Calculated properties

When a surface As atom (bonded to Ga and As, and to Cl of the adsorbate; 0.1 Å above the adsorbate-free surface's top heavy atom) beside reacted ClF3 (split into Cl (on As and In), F (on Ga), F (on In) and F (on Ga and In)) on pristine In0.5Ga0.5As (110) facet (coverage 0.69 × 10¹⁴ cm⁻²) is calculated with r2SCAN ΔSCF on r2SCAN+rVV10 geometries (remark: its lab check passed, but had no case like this; the alloy is an ordered stand-in; other products may be lower; less sure, as electrons probably drifted into a level that the hole pulls down), the E_B(As 3d5/2) − E_B(substrate As 3d5/2) is 1.42 eV and the final-state (screening) contribution to the As 3d5/2 binding energy shift from the substrate line is 0.18 eV.

We ran ωB97M-V/C-PCM//B3LYP-D4 on the aqueous cleavage of the Si-O bond of Si(OH)3-OGe(OH)3 (a cluster model of SiGe's oxide) by OH⁻ with N(CH3)4⁺ (reactants plus 3 explicit H2O, preformed etchant complex conc. 1 M, associative mechanism) (remark: this method missed its lab check) and found that its maximum Gibbs energy rise from the reactants or any minimum to a later transition state at 25 °C is 44.2 kJ mol⁻¹ and its log10 of the Eyring rate constant per bond (s⁻¹) at 25 °C and 1 M preassociated etchant is 5.1.

When a single Mg adatom on bare Si(100), with buckled dimers (p(2×2)) (unreacted with the surface) is calculated with PBEsol (remark: the same calculation in r2SCAN+rVV10 missed its lab check; may include a change of the surface itself), the energy gain on adsorption of an isolated atom, E(slab) + E(free atom) − E(adatom/slab) is 1.86 eV.

When Nb at the Σ13 symmetric tilt grain boundary of hcp Ru with boundary plane (31-40) and tilt axis [0001] (A = 0.83 nm² per solute) is calculated with r2SCAN (remark: not checked against measurements; the host has moments that may be an artifact), the free-surface segregation energy, ΔE_seg^FS, relative to substitutional solute in bulk Ru, for the lowest-energy site on either fracture surface (negative = segregation favored) is -0.74 eV.

We ran rev-vdW-DF2 on decomposition of adsorbed OCCH2CO to adsorbed CH2CO and adsorbed CO on the Ir(100) surface (remark: not checked against measurements) and found that its Δ_rE for separately adsorbed species is -1.11 eV.

We ran r2SCAN+rVV10 on the reaction H2S(g) → SH* + H* (dissociative adsorption; SH goes to the Ga atom and H to the As atom) at two top atoms that face each other across a trough (bare Ga and bare As) on clean GaAs(110) (1.35 nm² cell) (remark: this method missed its lab check on barriers) and found that its ΔE‡ (from the adsorbed state) is 0.31 eV, its saddle-point energy relative to the separated reactants is -0.55 eV and its reverse barrier height E_b,rev is 0.13 eV.

We ran HSE06 on an As vacancy near the interface of pseudomorphic In0.5Ga0.5As on InP(001) (6.6 Å into the In0.5Ga0.5As from interface 1, at a site bonded to 2 Ga + 2 In) (remark: one site in one model) and found that its net spin moment, q = +2 is 1 μB, its nearest In–In spacing across the vacancy for q = +2 is 3.93 Å and its maximum Hirshfeld spin moment on a single atom (In), charge state +2 is 0.25 μB.

We ran rev-vdW-DF2 on the reaction MoO(OH)Br2* + H* → MoOBr2* + H2O* on Mo(111) (remark: an H atom lies under the surface at this top, so a lower path may exist; the barrier may be far too high, as the path may not begin at the reactant's lowest pose; DFT didn't follow the whole path) and found that its d_TS(Mo-O), breaking bond is 2.20 Å, its d(O–H) at the transition state for the incipient bond is 2.21 Å, its imaginary frequency of the transition state (magnitude, rigid slab) is 566 cm^-1, its net adsorbate charge at the transition state from Bader analysis is -2.14 e and its ZPE correction to the forward barrier is 0.02 eV.

We ran HSE06 on the Ta-H pair (Ta_Zr–H_i) in m-zirconium dioxide (charge +1, spin 1/2, about C1 symmetry, nucleus: Zr with 7 O at 2.05 to 2.28 Å, 3.43 Å from the atom with the most spin) (remark: hardly checked against measurements for such a metal; this charge is never the stable one; the isotropic part lacks core polarization) and found that its anisotropic component (A∥ − A_iso)/2 of the ⁹¹Zr hyperfine tensor is -0.31 MHz.

We ran HSE06 on r2SCAN+rVV10 geometries on Zr in place of Zn at the 180° domain wall on (21-30) in wurtzite ZnO (an IDB* with a kink every 2½ cells, whose step moves those kinks, charge +2, one defect per 89 Å² of wall) (remark: not checked against measurements; uncorrected for its images' field, which can attract the wall) and found that its binding energy between defect and domain wall, E_b > 0 for attraction is 0.264 eV and its absolute domain-to-domain energy difference of the defect is 0.002 eV.

When a Co substitutional on B in c-boron phosphide (charge state +1, 1 unpaired electron) is calculated with HSE06 (partly with r2SCAN force constants) + T-matrix (remark: not checked against measurements; leaves out scattering by the defect's spin or reorientation; rough, as its spin state depends on the k-points), the lowest frequency of resonant phonon scattering, identified from phase shifts, sharp or broad is 3.2 THz.

We ran r2SCAN on an In atom (bonded to 5 O; to 4 O without the defect; 2.12 Å from the defect) at an O vacancy (charge +2; the missing O was bonded to 1 In and 2 Ga; nearest metals Ga at 2.1 Å, In at 2.1 Å, Ga at 2.6 Å, Ga at 3.0 Å and In at 3.5 Å) in amorphous 1:4:1 indium-gallium-zinc oxide (remark: not checked against measurements; a learned potential made the glass; without the cell's charged background, about 0.2 eV higher per unit of positive charge; with the core hole its sign may differ) and found that its initial-state contribution to the In 1s binding energy shift from the average over In atoms in the defect-free film is 0.03 eV and its defect-induced initial-state shift in the In 1s binding energy of the same atom is -0.12 eV.

When monoclinic-phase ZrO2 (P21/c) with 6.25% of anion sites occupied by S (Zr32O60S4 periodic cell, no epitaxial constraint, relaxed lattice) is calculated with HSE06 on r2SCAN+rVV10 geometries (remark: not checked against measurements), the highest occupied energy level vs. that of the polar Pca2_1 polymorph, aligned on the anions is 0.23 eV and the conduction band minimum relative to that of the polar Pca21 phase (aligned at the anions) is 0.07 eV.

We ran r2SCAN on the V_O + 2H defect close to the orthorhombic Hf0.5Zr0.5O2(100)/amorphous SiO2 interface (0.3 Å from interface 1, on the orthorhombic Hf0.5Zr0.5O2 side) (remark: one site in one model; its depth differs with its charge; not checked against measurements) and found that its binding energy (positive if bound) relative to 2 separate atoms of interstitial H 2.8 Å into the amorphous SiO2 (Fermi level at mid-gap of orthorhombic Hf0.5Zr0.5O2) is 0.47 eV.

We ran r2SCAN+rVV10//rev-vdW-DF2 on Si3H8* → SiH3SiHSiH3* + H* on Si-terminated RhSi(011) (MnP type, b < a < c) with 8.8 Cl nm⁻² preadsorbed (lateral cell area: 1.58 nm²) (remark: the same calculation in rev-vdW-DF2 missed its lab check on clean surfaces' barriers; an adsorbed state may be short-lived; the barrier may be far too high, as the path may not begin at the reactant's lowest pose; the layer rearranges into a higher form than its reference, and a lower one may exist; the barrier may be too low, as DFT didn't follow the whole path) and found that its reverse reaction barrier with respect to separately adsorbed products is 2.23 eV.

We ran CCSD(T)//ωB97X-D3(BJ) on gaseous Rh(CO)(PMe3) (name: carbonyl(trimethylphosphine)rhodium) (remark: not checked against measurements) and found that its first vertical ionization energy is 6.87 eV, its IE_ad is 6.13 eV, its VEA is 0.90 eV, its electron affinity E(optimized neutral) − E(optimized anion) is 1.26 eV and its vertical electron detachment energy of the anion is 1.86 eV.